Calculated properties

| compound | space group | system | method | remark | result |
|---|---|---|---|---|---|
| bare Co(0001) | - | reaction NH3 → NH2* + H* (dissociative adsorption), 0.84 nm² cell | transition-state theory on r2SCAN+rVV10 | this method missed its lab check on barriers | log10 of the rate in s⁻¹ per unoccupied site for gas-phase reactant at 1 Torr crossing the barrier at 200 °C 2.5; log10 of the rate in s⁻¹ per unoccupied site for gas-phase reactant at 1 Torr crossing the barrier at 300 °C 2.6; log10 of the rate in s⁻¹ per unoccupied site for gas-phase reactant at 1 Torr crossing the barrier at 400 °C 2.6; log10 of the rate coefficient in s⁻¹ for crossing the barrier out of the adsorbed state at 100 °C 0.4; log10 of the rate coefficient in s⁻¹ for crossing the barrier out of the adsorbed state at 200 °C 2.9; log10 of the rate coefficient in s⁻¹ for crossing the barrier out of the adsorbed state at 300 °C 4.6 |
| H-covered Si(110) surface, apart from the reacting sites | - | reaction GeH4(g) → GeH3* + H* (dissociative adsorption) at two top atoms that face each other across a trough (bare Si and bare Si), surface cell area 1.25 nm² | RPBE//r2SCAN+rVV10 | not checked against measurements | adsorption energy of the reactant before it reacts (negative values mean binding) 0.25 eV; reaction energy relative to the separated reactants -1.97 eV |
| atomically adsorbed hydrogen on I-covered RuAl(100) (Al-terminated, initial I coverage 3.7 per nm²) | - | 1.07 nm² surface supercell | r2SCAN+rVV10//rev-vdW-DF2 | the same calculation in rev-vdW-DF2 missed its lab check on clean surfaces | formation energy E_f with respect to gaseous H2 -0.31 eV; adsorption energy difference from the bare surface (positive if weaker) -0.21 eV |
| α-cristobalite SiO2(101) with 4.9 single silanols per nm² | - | reaction O-GaMe2* + OH → O-GaMe(CH2)* + H2O (hydrogen abstraction by a radical; following O-H* + GaMe3 → O-GaMe2* + CH4; the grafted Ga is bonded to one O and one OH of the surface), 1.63 nm² cell | transition-state theory on RPBE//r2SCAN+rVV10 | not checked against measurements; a lower path may exist; depends by tenths of an eV on whether the radical is hydrogen-bonded; depends on whether the radical takes a hydrogen bond; the saddle may be that of another motion | common logarithm of the rate coefficient in s⁻¹ for reaction from the adsorbed state at T = 100 °C 11.6 |
| Ge | Fd-3m | ordered substitutional alloy with Se occupying 1/16 of the Ge sites, charge-neutral Ge15Se cell with F-43m symmetry, under [111] uniaxial tensile stress, remaining stresses zero | r2SCAN | - | volume change at 1% tensile strain 0.5 %; volume change at 2.5% tensile strain 1.2 %; volume change at 5% tensile strain 2.6 %; volume change at 7.5% tensile strain 4.1 %; volume change at 10% tensile strain 5.8 %; volume change at 12.5% tensile strain 7.7 % |
| surface-fluorinated monoclinic HfO2(001) bearing 7.6 bridging fluorine atoms per square nanometer | - | C atom (bonded to O and 2 C, and to O of the surface) of intact adsorbed hexafluoroacetylacetone (enol), θ = 0.95 nm⁻² | PBEsol ΔSCF on r2SCAN+rVV10 geometries | its lab check passed, but had no case like this; one of several forms of this termination; the surface is metastable, as it has a lower form; at best metastable, as a reacted form is lower | C 1s BE (vs. E_vac of the adsorbate-free surface, one-point calibration to experiment) 294.60 eV |
| amorphous Ga2O3 | - | O atom (bonded to 3 Ga at 1.82 to 1.94 Å), defect-free, quenched sample 6 | r2SCAN with semicore states | such values missed their lab check; a learned potential made the glass | oxygen-17 quadrupolar coupling C_Q 5.30 MHz |
| the aqueous cleavage of the Si-N bond of SiF3-N(SiH3)2 (a cluster model of silicon nitride) by acid hydrolysis with H3O⁺ | - | 2 further explicit waters, etchant at 1 mol/L, associative path | LC-ωPBE-D3(BJ)/SMD//B3LYP-D4 | this method missed its lab check; the change with temperature is unreliable; ωB97M-V's Si-N barriers are far below those from measured etch rates | log10 of the Eyring rate constant per bond (s⁻¹) at 80 °C and 1 M etchant 0.8; log10 of the Eyring rate constant per bond (s⁻¹) at 160 °C and 1 M etchant 1.1 |
| the reaction CH3OH* → CH2OH* + H* on Rh(211) precovered with 1.7 (MeCp) per nm² | - | 1.78 nm² cell | rev-vdW-DF2 | this method missed its lab check on clean surfaces' barriers; the layer has a lower arrangement that the search missed | energy barrier for the surface reaction from the adsorbed initial state 0.54 eV; reverse barrier referenced to the products adsorbed separately 0.89 eV |
| aqueous reaction HOOCCOOH + Zr(OH)3(OZr(OH)3) → Zr(OH)3(OC(O)(C(O)(OH))) + Zr(OH)4 | - | non-ionized species at 1 mol·L⁻¹ in pure water, solvent not modeled explicitly | ωB97M-V/C-PCM//B3LYP-D4 | checked against only a few measurements | reaction free energy at 25 °C 7.8 kJ mol⁻¹ |
| gaseous IrH(acac)Cl | - | acac: acetylacetonate | PBE0-D3(BJ)//ωB97X-D3(BJ) | - | triplet energy relative to the singlet state 26.9 kJ mol⁻¹ |
| the reaction Ni(CH2CHCH2)(Cp)* → Ni(Cp)* + CH2CHCH2* on Ni-terminated δ-Ni2Si(100) (axes b < a < c) | - | - | harmonic transition-state theory on optB88-vdW//rev-vdW-DF2 | the same calculation in rev-vdW-DF2 missed its lab check on barriers; an adsorbate's ring lies on the surface, and has nearly left its metal; the saddle is mainly another motion than the bond's breaking | log10 of the forward rate constant in s⁻¹ at 200 °C 11.4; log10 of the forward rate constant in s⁻¹ at 300 °C 11.7; log10 of the forward rate constant in s⁻¹ at 400 °C 11.9 |
| gaseous ZrCl3(NiPr2) | - | name: trichloro(diisopropylamido)zirconium | binary-encounter-Bethe (BEB) theory on G0W0 levels//ωB97X-D3(BJ) | not checked against measurements | ionization rate constant Kiz for Maxwellian electrons at Te = 2 eV 6.4e-16 m³/s; ionization rate constant Kiz for Maxwellian electrons at Te = 3 eV 6e-15 m³/s; ionization rate constant Kiz for Maxwellian electrons at Te = 5 eV 4.3e-14 m³/s; ionization rate constant Kiz for Maxwellian electrons at Te = 10 eV 2.3e-13 m³/s |
| anation of [Ti(H2O)6]³⁺ by C2H3O2⁻ in aqueous medium to yield [Ti(C2H3O2)(H2O)5]²⁺ and H2O | - | ligand, in any protonation state: acetate | PBE0-D3(BJ)/SMD//B3LYP-D4 with no outer waters | the same calculation in ωB97M-V/SMD missed its lab check; the method's mean absolute error on like measurements is 10.0 log units | log₁₀ K_bind (25 °C) 14.2 |
| NF3/Si0.5Ge0.5(100) with OH bonded to the dimer Si and H bonded to the dimer Ge, alternating from side to side along the row | - | undissociated, 0.82 molecules/nm² | rev-vdW-DF2//r2SCAN+rVV10 | not checked against measurements; one random arrangement of the alloy; at best metastable, as a reacted form is lower in r2SCAN+rVV10 | electronic adsorption energy ΔE_ads, exothermic negative -0.17 eV |
| Si3H8/CoSi(100) (Co/Si termination, Cp precoverage 1.9 nm⁻²) | - | 1.56 nm² surface supercell | rev-vdW-DF2 | an adsorbate has partly split; an adsorbed state may be short-lived; it may split as it lands | d(Si_ads–Co_surf), shortest 2.27 Å; d(H_ads–Co_surf), shortest 1.51 Å; minimum Si-Si bond length between adsorbate and surface 2.43 Å; maximum Si–H bond distance in the adsorbate 1.86 Å; largest Si-Si bond length inside the adsorbate 2.69 Å |
| Mo(110)-(2×1) with 0.5 ML of O in threefold hollow sites | - | C atom (in C12H10Co2O6; bonded to O, C and 2 Co) of reacted dicobalt hexacarbonyl tert-butylacetylene (rearranged), θ = 0.55 nm⁻² | r2SCAN on r2SCAN+rVV10 geometries | other products may be lower | ground-state Bader charge of C 0.38 e; final-state Bader charge of C, including the core-hole charge -0.45 e; gain in QTAIM electron population of the adsorbate due to the core hole (exaggerates the charge transfer) 0.78 |
| the reaction Si2H6* → SiH3SiH2* + H* on Si-terminated C54-TiSi2(111) precovered with 15.4 F per nm² | - | 1.36 nm² cell | r2SCAN+rVV10//rev-vdW-DF2 | the same calculation in rev-vdW-DF2 missed its lab check on clean surfaces' barriers; the layer has a lower arrangement that the search missed; the surface itself rearranges; counts from the reactant's rearranged layer; the top may be too high, as its layer is in a higher form than the reactant's; may include a further rebuilding of the surface | transition-state level on the energy profile, with the gas-phase reactant as zero 1.18 eV |
| orthorhombic MoN | Pnma | C_i diffusion, in its stable configuration C displaces N and occupies its site, along [001], where diffusion is fastest, CH4 and H2 partial pressures of 1 bar each, dilute limit assumed, compound formation neglected | RPBE + harmonic transition-state theory on rescaled r2SCAN geometries and vibrations | not checked against measurements; the defect's cell may have distorted, which slightly raises its energy; a lower path may have been missed; reaching this path from the most stable site may cost more | log10 permeability in atoms/(m·s) at 100 °C -73.0; log10 permeability in atoms/(m·s) at 400 °C -28.0; log10 permeability in atoms/(m·s) at 800 °C -6.9 |
| ZnSe (F-43m) with In on 3.12% of the Zn sites (6.9×10²⁰ cm⁻³) | - | periodic array of neutral dopants, at the undoped r2SCAN lattice, no spin-orbit coupling | LAK on r2SCAN geometries | not checked against measurements; its carriers are neither clearly free nor bound; the conduction band edge is ill-defined | ΔE on doping (lowest sublevel of the split CB edge, majority spin) -0.316 eV; fraction of the majority-spin conduction-band-edge spectral weight in the lowest of its split levels 66 %; doping-induced shift of the second-lowest majority-spin CBM sublevel 0.343 eV; percentage spectral weight of the second-lowest split CBM level, majority-spin channel 33 % |
| gas-phase reaction CoCp2 + C6H5OH → Co(OC6H5)Cp + CpH | - | second reactant: a molecular model of a phenolic hydroxyl; surface modeled: an oxidised carbon mask, or a resist | PBE0-D3(BJ)//ωB97X-D3(BJ) | not checked against measurements; part of the path wasn't followed, so the barrier may be higher | activation enthalpy ΔH‡ at 298 K for the doublet pathway from isolated reactants 77.3 kJ mol⁻¹ |
| F-covered Pd(111) at a coverage of 3.8 F atoms/nm², starting from the clean surface | - | surface unit cell of 0.79 nm² | r2SCAN+rVV10 | its electronic state is in doubt; r2SCAN+rVV10's magnetism here may be an artefact | initial-state mean Bader charge of the surface palladium atoms that go on to bond 1 added F -0.04 e; post-modification mean Bader charge of surface Pd bound to 1 added F 0.18 e; mean interatomic distance, prior to modification, along the Pd–Pd back bonds that stay intact, for surface Pd binding 1 added F 2.754 Å; ⟨d(Pd–Pd)⟩ of the intact back bonds after modification for surface Pd bonded to 1 of the added F atoms 2.750 Å |
| amorphous 3:1:2 indium-gallium-zinc oxide | - | In atom (bonded to 5 O; 2.69 Å from the defect) at interstitial H (charge -1; as a hydroxyl; nearest metals Ga at 2.4 Å, Ga at 2.5 Å, In at 2.6 Å, In at 2.7 Å and Zn at 3.2 Å) | r2SCAN | not checked against measurements; a learned potential made the glass; it may ionize in a larger cell; metals trap two of the electrons, and in HSE06 such forms are almost never as stable as charge +1; without the cell's charged background, about 0.2 eV higher per unit of positive charge; with the core hole its sign may differ | In 1s binding energy shift in the initial-state approximation, relative to the In mean in the pristine film 0.34 eV; initial-state In 1s core-level binding energy shift relative to the same atom in the defect-free structure -0.07 eV |
| tetragonal Ti2CN | I41/amd | Be_i diffusion, ordered alloy | r2SCAN | - | Bader charge of Be in the lowest-energy configuration 1.61 e; magnetic moment of Be in the lowest-energy state 0 μB; relaxation volume Ω_rel of the lowest-energy state 8.8 Å3; shortest Be-N distance in the lowest-energy state 1.70 Å; shortest Be-C distance in the lowest-energy state 1.83 Å; shortest Be-Ti distance in the lowest-energy state 2.10 Å |
| the aqueous cleavage of the Si-Si bond of SiH2(OH)-Si(SiH3)2GeH3 (a cluster model of SiGe) by HF2⁻ | - | 3 further explicit waters, etchant at 1 mol/L, associative path | r2SCAN-D4/SMD//B3LYP-D4 | this method missed its lab check; the change with temperature is unreliable; rough, as its top isn't a saddle | log10 of the Eyring rate constant per bond (s⁻¹) at 80 °C and 1 M etchant 3.5 |
| AlH(CH3)2* → AlH(CH3)* + CH3* on Al-terminated Al3Ta(110) with 17.2 preadsorbed Al atoms/nm² | - | 1.4 nm² surface supercell | harmonic transition-state theory on optB88-vdW//rev-vdW-DF2 | the same calculation in rev-vdW-DF2 missed its lab check on clean surfaces' barriers; the surface itself rearranges; the barrier may be too high, as the path starts above the reactants' lowest state | 300 °C reverse rate constant per site at unit coverages, log10(k/s⁻¹) 9.8 |
| fluorinated anatase TiO2(101) surface with terminal and bridging F densities of 5.2 and 5.2 nm⁻² | - | etch step *TiF2 + HF(g) → *TiF2-F + H (on 1 O) (HF splitting its H-F bond), 1.16 nm² supercell | r2SCAN+rVV10 | - | ZPE(TS) − ZPE(adsorbed reactant) -0.04 eV; zero-point energy correction to the TS energy with respect to the isolated reactants 0.02 eV; ZPE correction to the reactant adsorption energy 0.06 eV; vibrational zero-point correction to the product energy with respect to the infinitely separated reactants 0.13 eV |
| the gas-phase protolysis TaBr2I3 + HI → TaBrI4 + HBr | - | - | r2SCAN-D4//ωB97X-D3(BJ) | the same calculation in ωB97M-V missed its lab check on activation energies | ΔH‡(298 K) relative to separated reactants on the singlet surface 20.8 kJ mol⁻¹ |
| β-Si3N4 | P63/m | vacancy of N next to interstitial H, on the N site with 3 Si neighbours at a mean 1.73 Å, net spin 1 μB at charge +1 and 0 μB at charge 0, in a metastable form at charge +1 | HISS | one charge is never the lowest (negative U); from an extrapolated curve; such barriers missed their lab check, and real ones can be far lower | classical activation energy for electron capture at charge +1, from the CC diagram 2.04 eV |
| reaction Zr(N(CH3)2)3(Cp)* → Zr(N(CH3)2)2(Cp)* + N(CH3)2* on Al-terminated D023-ZrAl3(110) | - | - | harmonic transition-state theory on RPBE//rev-vdW-DF2 | the reactant is unbound in this method, so this means little | log10 of the forward rate constant in s⁻¹ at 200 °C 6.1; log10 of the forward rate constant in s⁻¹ at 300 °C 7.1; log10 of the forward rate constant in s⁻¹ at 400 °C 7.8 |
| gaseous GeMe3(dmp) | - | name: (3-dimethylaminopropyl)trimethylgermane | ωB97X-D3(BJ) | - | largest angle subtended at Ge by C and N 139 deg |
| monoclinic InGaZnO4 | P2/m | defect pair of the O self-interstitial and Al substituting for Ga, cation-ordered cell, M = 0 μB at charge +2, M = 1 μB at charge +1 | HSE06 | one vibration describes it poorly; such values missed their lab check | effective vibrational quantum ħΩ at charge +2 along the generalized coordinate Q between charge states +2 and +1 42 meV; effective vibrational quantum ħΩ at charge +1 along the generalized coordinate Q between charge states +2 and +1 32 meV |